At the DFT (r2SCAN) level, Sc8LiMg3 (Cm, monoclinic) shows an avg. distance from Mg to its 12 NNs of 3.214 Å and an avg. distance from Li to its 12 NNs of 3.216 Å.